DFT results

[PET-OMAD-S (machine-learned potential)] Ga2Al3As2Sb3 (space group Cm): average volume per atom = 26.3 Å³ per atom
[HSE06 hybrid DFT] TiO2 (space group P6222), (11-20) surface, 9.5 Å film: calculated band-gap energy = 4.52 eV; vs experiment: bulk TiO2 (phase not stated): band gap 3.0 eV (bulk)
[DFT (PBE)] In2AlP2As (space group P3m1), (11-20) surface, 6.2 Å film: E_vac − E_VBM = 5.32 eV
[DFT-LDA] WMoS3Se (space group Pm), sheet, 2 layers (remark: doubtful): E_vac − E_VBM = 5.86 eV
[MACE-MPA-0 (machine-learned potential)] Li4Zn4AsP3 (space group P-43m): polycrystalline shear wave velocity = 3.284 km s⁻¹, Debye temperature (elastic) = 427.7 K
[DFT (PBE)] LiCoAs (space group P4/nmm), (001) surface, 12.3 Å film: E_surf = 0.36 J/m²
[HSE06 hybrid DFT] SnSiC2 (space group P3m1), aluminum replacing tin (site 1 of 3), 1 in 9: calculated maximum bandgap in the neighbourhood of the Fermi energy = 1.445 eV, calculated gap between the highest occupied and lowest unoccupied levels = 0.000 eV
[DFT-LDA] LiBiSeTe (space group Pmn21), (100) surface, 4.4 Å film: conduction band minimum below the vacuum level = 3.90 eV
[DFT-LDA] EuGe2-type CaSi2 (space group P-3m1), (11-20) surface, 3.9 Å film: WF = 4.29 eV
[r2SCAN meta-GGA] InGaSe2 (space group R3m), isolated sheet, 1 layer (remark: doubtful: it includes the strain energy of another functional's geometry): ΔHf = -0.64 eV/atom
[DFT (PBEsol)] ThCu2Si2 (space group I4/mmm): average volume per atom = 16.2 Å³ per atom
[DFT (PBEsol)] YTaO4 (space group P21): static dielectric constant κ = 23.3